First-principles data

Formula & Space group & System & Method & Frequency below which heat is carried in 100 nm grains (50%) [cm-1] & Frequency below which heat is carried in 100 nm grains (90%) [cm-1] \\
\hline
RbPbIO$_{6}$ & P6$_{3}$22, #182 & at T = 300 K & DFT-r2SCAN & 47 & 166 \\
LaAuO$_{3}$ & Pbcm, #57 & at T = 600 K & DFT-r2SCAN & 62 & 153 \\
MgZnS2 & Pmc21 & at 300 K & DFT-r2SCAN & 81 & 162 \\
Sr$_{3}$GaN$_{3}$ & P6$_{3}$/m, #176 & at T = 300 K & DFT-r2SCAN & 69 & 147 \\